First-principles data

| Crystal | System | Theory | Remark | Scavenging energy to move this site's O into the electrode (negative if favourable) (on an inner site of the electrode's N, which is pushed towards the interface or into it) [eV] |
|---|---|---|---|---|
| O vacancy in TiN(001)/a-Al₂O₃/TiN(001) | N = 8.6×10¹³ cm⁻², 2.2 Å from the electrode's outermost plane at interface 1, site with 3 Al and 1 Ti bonds | r2SCAN | one site in one model; includes a wider rearrangement of the stack; not checked against measurements | 6.38 |